DFT results

Sc2B2N (#166) by DFT (r2SCAN) => density ρ 3.94 g/cm^3, energy relative to the most stable decomposition products 45 meV per atom, cohesive energy per atom 6.41 eV/atom, density of states at the Fermi level 0.24 per eV per atom
Ag3Ge2Si3P6 (#217) by hybrid DFT (HSE06) => calculated band-gap energy 0.84 eV
Ba3PdO4 (Cmcm) by the Bethe-Salpeter equation (on r²SCAN's bands) => BSE binding energy of the lowest singlet exciton 0.679 eV, energy of the lowest singlet exciton relative to the lowest triplet 396.4 meV, oscillator strength of the first bright exciton along its strongest polarization direction 1.2 per nm³, total oscillator strength of the lowest bright exciton 0.38 per nm³, energy difference ΔE between the first non-dark singlet state and the lowest singlet state 169 meV, splitting between the lowest singlet and the lowest bright exciton 169 meV
Y2Te3 (#10) by rev-vdW-DF2 => atomic volume 34.1 A^3/atom